Calculated properties

r²SCAN+rVV10 predicts that Zn₃Ag [P6̄m2] (lattice parameters set to Au₃Ag values) (remark: doubtful) has a density of states N(E) averaged over approximately EF ± 0.2 eV of 0.324 states/eV per atom and an avg. Fermi velocity vF of 9.660 10⁵ m/s.
HSE06+D3(BJ) gives Sc2B [P-3m1] a density of states N(E) averaged over approximately EF ± 0.2 eV of 0.560 states/eV per atom and an avg. Fermi velocity vF of 3.449 10⁵ m/s.
DFT-PBEsol gives Pb₂Fe₂OS₂F₂ [I4/mmm] (under 2 GPa pressure) a density of states N(E) averaged over approximately EF ± 0.2 eV of 0.517 states/eV per atom and a max. atomic spin moment ms of 2.871 μ_B.
DFT-PBEsol predicts that Nb₃Zn₂ [I4/mmm] has a density of states N(E) averaged over approximately EF ± 0.2 eV of 0.795 states/eV per atom, a GH of 21.79 GPa, a VRH Young's modulus of 62.16 GPa, a stiffness matrix element C11 of 195.7 GPa, a stiffness matrix element C12 of 126.4 GPa and a stiffness matrix element C13 of 105.0 GPa.
HSE12 predicts that Pt₂Ag [P3̄m1] has a density of states N(E) averaged over approximately EF ± 0.2 eV of 0.570 states/eV per atom and an avg. Fermi velocity vF of 7.463 10⁵ m/s.
DFT (LDA) gives CoGaGe [F-43m] a density of states N(E) averaged over approximately EF ± 0.2 eV of 0.615 states/eV per atom, an avg. Fermi velocity vF of 6.151 10⁵ m/s, a GH of 47.34 GPa, a VRH Young's modulus of 128.7 GPa, a stiffness matrix element C11 of 205.5 GPa and a stiffness matrix element C12 of 124.9 GPa.
DFT-PBEsol predicts that MgZrZn₂ [Amm2] has a density of states N(E) averaged over approximately EF ± 0.2 eV of 0.591 states/eV per atom, an avg. Fermi velocity vF of 4.188 10⁵ m/s, a GH of 42.63 GPa, a VRH Young's modulus of 109.3 GPa, an intraband plasma frequency ωp (isotropic average) of 4.267 eV and a directionally averaged resistivity–mean free path product of 13.39 10⁻¹⁶ Ω m².
DFT-PBEsol gives BaMg₂AgZn [I4mm] a density of states N(E) averaged over approximately EF ± 0.2 eV of 0.701 states/eV per atom, a GH of 10.01 GPa, a VRH Young's modulus of 27.60 GPa, a stiffness matrix element C11 of 42.06 GPa, a stiffness matrix element C12 of 35.67 GPa and a stiffness matrix element C13 of 34.38 GPa.
HSE06+D3(BJ) predicts that Hf₂TiSe₄Te₂ [P3m1] has a density of states N(E) averaged over approximately EF ± 0.2 eV of 0.140 states/eV per atom.
HSE12+SOC gives Ti3Mo [P4/nmm] (remark: doubtful) a density of states N(E) averaged over approximately EF ± 0.2 eV of 0.946 states/eV per atom.
DFT-HSE06 gives Ir₃Ni₃Ge₂Si [P6̄2m] a density of states N(E) averaged over approximately EF ± 0.2 eV of 0.376 states/eV per atom.
DFT-HSE06 predicts that Y₂Cu₂In [Immm] (lattice parameters set to Y₂Ir₂In values) has a density of states N(E) averaged over approximately EF ± 0.2 eV of 0.580 states/eV per atom.
DFT (LDA) gives luzonite Cu₃AsS₄ a density of states N(E) averaged over approximately EF ± 0.2 eV of 0.125 states/eV per atom.
DFT-HSE06 gives Ti₂Pd₃ [C2/m] (remark: doubtful: it relaxed to a cell whose proportions differ from the given one's by over 8%) a density of states N(E) averaged over approximately EF ± 0.2 eV of 0.461 states/eV per atom.
HSE12s predicts that Co₂MnAl [P4/mmm] has a density of states N(E) averaged over approximately EF ± 0.2 eV of 0.294 states/eV per atom, a DOS spin polarization near EF of -15.77 % and a max. atomic spin moment ms of 4.308 μ_B.
vdW-DF-cx predicts that Ge₉C [R3m] has a density of states N(E) averaged over approximately EF ± 0.2 eV of 0.088 states/eV per atom.
MS-PBEl predicts that dihafnium selenide [P6₃/mmc] has a density of states N(E) averaged over approximately EF ± 0.2 eV of 0.367 states/eV per atom.
DFT-HSE06 gives La2N [P-3m1] a density of states N(E) averaged over approximately EF ± 0.2 eV of 0.600 states/eV per atom, an avg. Fermi velocity vF of 4.644 10⁵ m/s, a stiffness matrix element C11 of 104.5 GPa, a stiffness matrix element C12 of 42.35 GPa, a stiffness matrix element C13 of 14.30 GPa and a stiffness matrix element C33 of 72.27 GPa.
DFT-r2SCAN gives V3Cr [Fm-3m] a density of states N(E) averaged over approximately EF ± 0.2 eV of 1.403 states/eV per atom and an avg. Fermi velocity vF of 3.993 10⁵ m/s.
rev-vdW-DF2 predicts that CuAu2NiIn [P3m1] has a density of states N(E) averaged over approximately EF ± 0.2 eV of 0.559 states/eV per atom.
DFT-r2SCAN predicts that V₃Re [Fm3̄m] has a density of states N(E) averaged over approximately EF ± 0.2 eV of 0.956 states/eV per atom and an avg. Fermi velocity vF of 4.615 10⁵ m/s.
r²SCAN-L predicts that nickel(II) telluride [R3̄m] has a density of states N(E) averaged over approximately EF ± 0.2 eV of 0.696 states/eV per atom and an avg. Fermi velocity vF of 4.872 10⁵ m/s.
DFT-PBEsol gives Pt₂CuAl [Pmmm] a density of states N(E) averaged over approximately EF ± 0.2 eV of 0.241 states/eV per atom, a GH of 83.90 GPa, a VRH Young's modulus of 223.4 GPa, an intraband plasma frequency ωp (isotropic average) of 6.276 eV, a directionally averaged resistivity–mean free path product of 11.91 10⁻¹⁶ Ω m² and a ΔE relative to I4/mmm of 24.89 meV per atom.
rSCAN predicts that MnAu₂Ga [Fm3̄m] (lattice parameters set to MnCu₂Ga values) has a density of states N(E) averaged over approximately EF ± 0.2 eV of 0.294 states/eV per atom, an avg. Fermi velocity vF of 9.727 10⁵ m/s, a DOS spin polarization near EF of -16.47 % and a max. atomic spin moment ms of 3.679 μ_B.